Calculated properties

crystal, system, method, remark, result
bare W(110), "reaction [C4H9S]* + Al(iBu)3 → iBu* + [C4H9S]Al(iBu)2 (Al(iBu)3 = triisobutylaluminium) at a full inhibitor layer of butanethiol (bound by BuSH → C4H9S* + ½ H2; 6.1 per nm²), 1.48 nm² cell", rev-vdW-DF2//r2SCAN+rVV10, "not checked against measurements; an inhibitor lifts off the surface, over an unknown barrier; from a constrained structure, not a true saddle", transition-state energy (relative to the separated reactants) 5.52 eV; activation barrier (from the adsorbed state) 6.01 eV
clean (110) facet of Mo, "reaction Mo(CO)6 → Mo(CO)5* + CO* at a full inhibitor layer of butyltrihydroxysilane (bound by Si(nBu)(OH)3 → SiC4H11O3* + ½ H2; 5.2 per nm²), 1.54 nm² periodic slab model", rev-vdW-DF2//r2SCAN+rVV10, "not checked against measurements; an inhibitor lifts off the surface, over an unknown barrier; from a constrained structure, not a true saddle; includes a rearrangement of the surface; other bonds change too; the inhibitors move aside, over an unknown barrier; the reference layer relaxed to a lower form", "transition-state energy (relative to the separated reactants) 6.54 eV; activation barrier (from the adsorbed state) 6.87 eV; shift of the transition-state energy by the inhibitor (inhibited less uninhibited surface, each at its best site) 11.16 eV"